Calculated properties

r2SCAN+rVV10 predicts that a polar orthorhombic Hf0.5Zr0.5O2(111) thin film (space group Pca2_1) with rhodium (111) top and bottom electrodes shorted together (6 cation planes thick, ordered alloy, fcc Rh strained to fit the film, abrupt single-domain model, polarization counted from cubic fluorite, with 1/2 O removed for each outermost cation at its top interface, polarized toward the top interface) (remark: not checked against measurements; includes any change in the interface's reconstruction) has an O extraction energy from the stoichiometric interface (μO from O2 at 0 K, no correction applied) of 3.41 eV per O removed.
RPBE on r2SCAN+rVV10 geometries gives a polar orthorhombic Hf0.5Zr0.5O2(111) thin film (space group Pca2_1) with iridium (111) top and bottom electrodes shorted together (6 cation planes thick, ordered alloy, fcc Ir strained to fit the film, abrupt single-domain model, polarization counted from cubic fluorite, with 1/2 O removed for each outermost cation at its top interface, polarized away from the top interface) (remark: not checked against measurements; includes any change in the interface's reconstruction) an O extraction energy from the stoichiometric interface (μO from O2 at 0 K, no correction applied) of 2.51 eV per O removed.